Calculated properties

ZrLiCsF6 (#149), neutral Li_i center, vs. pure elements, 27 atoms/cell / SevenNet-0 (machine-learned potential) / formation energy E_f: -1.22 eV
ordered Zr2.5Ti0.5Zn2 (#123) / PET-OMAD-S (machine-learned potential) (remark: doubtful: it relaxed to a cell whose proportions differ from the given one's by over 8%) / C44: 66.97 GPa / VRH Poisson's ratio: 0.385 / polycrystalline longitudinal elastic wave velocity vl: 4.417 km s⁻¹ / polycrystalline shear wave velocity: 1.909 km s⁻¹ / Debye temperature ΘD from the average sound velocity: 243.9 K